{"formula": "AsTe₂Y₃", "sg": "Immm", "xc": "r²SCAN+rVV10", "formation energy [eV/atom]": -1.7}
{"formula": "La₅S₄Te", "sg": "Immm", "xc": "r²SCAN+rVV10", "formation energy [eV/atom]": -2.3}
{"formula": "Sc2TaC2", "sg": "C2/c", "xc": "r²SCAN", "formation energy [eV/atom]": -0.7}
{"formula": "O₅Ta₂", "sg": "Cm", "xc": "r²SCAN", "formation energy [eV/atom]": -3.0, "experiment": "O5Ta2 (phase not stated): formation enthalpy = -486 kcal/mol (298 K)"}
{"formula": "AgFeBrCl3", "sg": "P1", "xc": "r²SCAN+U+rVV10", "formation energy [eV/atom]": -0.8}
{"formula": "ZrNiAs2", "sg": "P4/nmm", "xc": "r²SCAN", "formation energy [eV/atom]": -0.8}
{"formula": "CuF₅Sb", "sg": "C2/c", "xc": "r²SCAN+U+rVV10", "formation energy [eV/atom]": -2.2}
{"formula": "H₆Ti₅", "sg": "Immm", "xc": "r²SCAN", "formation energy [eV/atom]": -0.4}
{"formula": "I₈PaRb₂", "sg": "C2/m", "xc": "r²SCAN+rVV10", "formation energy [eV/atom]": -1.1}
{"formula": "AuMg₂PtSr", "sg": "I4mm", "xc": "r²SCAN", "formation energy [eV/atom]": -0.8}
{"formula": "Ba₂Cu₂Sn", "sg": "C2/c", "xc": "r²SCAN", "formation energy [eV/atom]": -0.3}
{"formula": "CsKPo₂", "sg": "P6̄m2", "xc": "r²SCAN+rVV10", "formation energy [eV/atom]": -0.9}
{"formula": "FeRh₂Si", "sg": "Cmcm", "xc": "r²SCAN", "formation energy [eV/atom]": -0.5}
{"formula": "Ag₂CuPd₆", "sg": "Fmmm", "xc": "r²SCAN", "formation energy [eV/atom]": 0.0}
{"formula": "AlGa₄Zn₇", "sg": "P3̄m1", "xc": "r²SCAN", "formation energy [eV/atom]": 0.1}
{"formula": "La₂NiPt₃Sn₄", "sg": "P4̄m2", "xc": "r²SCAN", "formation energy [eV/atom]": -0.9}